TASK predicts that Ga substituting for Hf near the a-HfO$_{2}$/a-InGa$_{3}$Zn$_{2}$O$_{8}$ interface (at a depth of 6.1 Å in amorphous HfO$_{2}$ from interface 1, 7-fold coordinated by O) (remark: one site in one model; shallow levels aren't counted; includes a wider rearrangement of the stack; a charge that is stable in HSE06 wasn't tried in r2SCAN) has a q(E$_{F}$ = E$_{VBM}$), a-InGa$_{3}$Zn$_{2}$O$_{8}$ of 2 e and a thermodynamically stable charge state for E$_{F}$ at the a-InGa$_{3}$Zn$_{2}$O$_{8}$ CBM of -1 e.
HISS predicts that N substituting for O near the a-Al$_{2}$O$_{3}$/a-InGa$_{3}$Zn$_{2}$O$_{8}$ interface (at a depth of 6.3 Å in amorphous InGa$_{3}$Zn$_{2}$O$_{8}$ from interface 1, with 1 Ga, 2 In and 1 Zn nearest neighbors) (remark: one site in one model; shallow levels aren't counted; includes a wider rearrangement of the stack; a more oxidized form may be more stable) has a q(E$_{F}$ = E$_{VBM}$), a-InGa$_{3}$Zn$_{2}$O$_{8}$ of 5 e and a thermodynamically stable charge state for E$_{F}$ at the a-InGa$_{3}$Zn$_{2}$O$_{8}$ CBM of -1 e.